Calculated properties

amorphous InGaO_x (In/Ga = 1/5), O atom (bonded to 3 Ga; 2.42 Å from the defect) (the lower in coupling of 2 such) at an O vacancy with two H 4.2 and 7.2 Å away (charge +2; as one H on metal and a hydroxyl; the missing O was bonded to 3 Ga; the metals nearest to the vacant site are Ga at 1.9 Å, Ga at 2.2 Å, Ga at 2.3 Å, Ga at 3.0 Å and Ga at 3.0 Å); r2SCAN (remark: such values missed their lab check; a learned potential made the glass); oxygen-17 quadrupolar coupling C_Q 5.45 MHz; asymmetry parameter of the nuclear quadrupole interaction 0.57
amorphous GaZnO_x (Ga/Zn = 2/1), O atom (bonded to 1 Ga and 2 Zn at 1.81 to 1.94 Å), defect-free, quenched sample 6; LAK on r2SCAN geometries (remark: such values missed their lab check; a learned potential made the glass); oxygen-17 quadrupolar coupling C_Q 3.72 MHz
amorphous Ga-Zn oxide (Ga:Zn = 5:1), O atom (bonded to 3 Ga at 1.83 to 1.94 Å), defect-free, quenched sample 5; LAK on r2SCAN geometries (remark: such values missed their lab check; a learned potential made the glass); oxygen-17 quadrupolar coupling C_Q 4.80 MHz
amorphous oxide with a metal composition of In:Ga:Zn = 2:3:1, O atom (bonded to 1 In, 2 Ga and 1 Zn; 2.58 Å from the defect) at an O vacancy (charge 0; the missing O was bonded to 2 In, 1 Ga and 1 Zn; nearest metals In at 1.9 Å, Ga at 2.2 Å, Zn at 2.4 Å, In at 2.8 Å and Ga at 3.5 Å); HSE06 on r2SCAN geometries (remark: such values missed their lab check; a learned potential made the glass); oxygen-17 quadrupolar coupling C_Q -1.76 MHz
amorphous oxide with a metal composition of In:Ga:Zn = 1:4:1, O atom (bonded to 1 In and 2 Ga; 2.91 Å from the defect) at an O vacancy holding one H (charge +1; as H on metal; the missing O was bonded to 1 In, 2 Ga and 1 Zn; nearest metals Ga at 1.8 Å, In at 2.3 Å, Ga at 2.8 Å, Zn at 2.9 Å and Zn at 3.2 Å); r2SCAN (remark: such values missed their lab check; a learned potential made the glass); oxygen-17 quadrupolar coupling C_Q 5.90 MHz; asymmetry parameter of the nuclear quadrupole interaction 0.89
amorphous In-Zn oxide (In:Zn = 5:1), O atom (bonded to 3 In and 1 Zn; 3.71 Å from the defect) at interstitial H (charge +1; as a hydroxyl; nearest metals In at 2.6 Å, In at 2.7 Å, In at 2.8 Å, In at 2.9 Å and In at 3.1 Å); HSE06 on r2SCAN geometries (remark: such values missed their lab check; a learned potential made the glass); oxygen-17 quadrupolar coupling C_Q 3.32 MHz
amorphous InGaO_x (In/Ga = 1/2), O atom (bonded to 1 In and 2 Ga at 1.82 to 2.17 Å), defect-free, quenched sample 3; LAK on r2SCAN geometries (remark: such values missed their lab check; a learned potential made the glass); oxygen-17 quadrupolar coupling C_Q 4.09 MHz
amorphous InGaZnO$_{4}$ quenched at 270 K/ps, O atom (bonded to 1 In and 3 Zn; 2.69 Å from the defect) at an O vacancy with one H 2.3 Å away (charge -1; as H on metal; the missing O was bonded to 2 In and 2 Zn; the metals nearest to the vacant site are Zn at 1.6 Å, In at 1.8 Å, Zn at 1.9 Å, In at 2.3 Å and Ga at 3.4 Å); LAK on r2SCAN geometries (remark: such values missed their lab check; a learned potential made the glass; it may ionize in a larger cell; metals trap two of the electrons, and in HSE06 such forms are almost never as stable as charge +1); oxygen-17 quadrupolar coupling C_Q 2.00 MHz
amorphous oxide with a metal composition of In:Ga:Zn = 1:2:1, O atom (bonded to 2 In, 1 Ga and 1 Zn; 3.15 Å from the defect) at interstitial H (charge +1; as a hydroxyl; nearest metals Ga at 2.4 Å, Ga at 2.8 Å, Ga at 2.8 Å, Zn at 2.8 Å and Ga at 2.9 Å); LAK on r2SCAN geometries (remark: such values missed their lab check; a learned potential made the glass; includes a lasting rearrangement of the glass); oxygen-17 quadrupolar coupling C_Q -1.48 MHz
amorphous InZnO_x (In/Zn = 2/1), O atom (bonded to 1 In and 3 Zn; 3.43 Å from the defect) at interstitial H (charge -1; as H on metal; nearest metals In at 2.0 Å, In at 2.1 Å, In at 2.8 Å, In at 3.0 Å and Zn at 3.0 Å); HSE06 on r2SCAN geometries (remark: such values missed their lab check; a learned potential made the glass; usually not the lowest form at this charge; includes a lasting rearrangement of the glass); oxygen-17 quadrupolar coupling C_Q 2.60 MHz
amorphous In-Ga-Zn oxide (In:Ga:Zn = 3:1:1), O atom (bonded to 1 In and 2 Ga at 1.84 to 2.22 Å), defect-free, quenched sample 8; r2SCAN with semicore states (remark: such values missed their lab check; a learned potential made the glass); oxygen-17 quadrupolar coupling C_Q 4.53 MHz
amorphous GaZnO_x (Ga/Zn = 1/1), O atom (of a hydroxyl; neighbours Zn at 1.99 Å (which has 4 O), Zn at 2.01 Å (4 O), Zn at 2.18 Å (3 O); H at 0.992 Å; 0.99 Å from the defect) at interstitial H (charge -1; as a hydroxyl; nearest metals Zn at 2.3 Å, Zn at 2.5 Å, Zn at 2.6 Å, Zn at 2.6 Å and Ga at 2.8 Å); LAK on r2SCAN geometries (remark: such values missed their lab check; a learned potential made the glass; metals trap two of the electrons; the sign means little, as η is near 1); oxygen-17 quadrupolar coupling C_Q -4.47 MHz; asymmetry parameter of the nuclear quadrupole interaction 0.95
amorphous oxide with a metal composition of In:Ga:Zn = 3:2:1, O atom (bonded to 1 In, 1 Ga and 1 Zn; 2.78 Å from the defect) at interstitial H (charge -1; as H on metal; nearest metals Zn at 1.7 Å, In at 1.8 Å, In at 2.6 Å, In at 3.3 Å and Ga at 3.7 Å); HSE06 on r2SCAN geometries (remark: such values missed their lab check; a learned potential made the glass; usually not the lowest form at this charge); oxygen-17 quadrupolar coupling C_Q 4.56 MHz
amorphous oxide with a metal composition of In:Ga:Zn = 10:1:1, O atom (bonded to 3 In and 1 Ga; 3.10 Å from the defect) at an O vacancy (charge 0; the missing O was bonded to 2 Ga and 1 Zn; nearest metals Ga at 1.5 Å, Ga at 1.7 Å, Zn at 2.1 Å, Ga at 3.2 Å and In at 3.5 Å); HSE06 on r2SCAN geometries (remark: such values missed their lab check; a learned potential made the glass; it may ionize in a larger cell); oxygen-17 quadrupolar coupling C_Q -2.34 MHz